When a surface Ru atom (bonded to 2 H and 9 Ru, and to O of the adsorbate; level with the adsorbate-free surface's top heavy atom; one of 3 alike) beside reacted O2 (turned into HO2 (with H from the slab, on Ru)) on ruthenium (0001) bearing a complete H adlayer in the fcc positions (adsorption density 0.99 nm⁻²) is calculated with r2SCAN ΔSCF on r2SCAN+rVV10 geometries (remark: other products may be lower), the Ru 3d5/2 core-level binding energy relative to EF (calibrated against one experimental peak) is 280.00 eV, the Ru 3d5/2 BE shift from the substrate signal is 0.01 eV, the Ru 3d5/2 core-level shift excluding final-state screening, relative to the same line of the substrate is 0.05 eV and the final-state term of ΔEB(Ru 3d5/2) relative to the substrate peak is -0.04 eV.

We ran r2SCAN ΔSCF on r2SCAN+rVV10 geometries on a surface Ru atom (bonded to H, 6 Al and 4 Ru, and to C of the adsorbate; level with the adsorbate-free surface's top heavy atom; one of 2 alike) beside intact adsorbed CoCp2 on bare RuAl(110) (coverage 1.00 per nm²) (remark: its lab check passed, but had no case like this; partly dissociated, with a bond stretched by over 18%; its calibration, in a metal, may not carry over; at best metastable, as a reacted form is lower) and found that its Ru 3d5/2 core-level binding energy relative to EF (calibrated against one experimental peak) is 278.97 eV.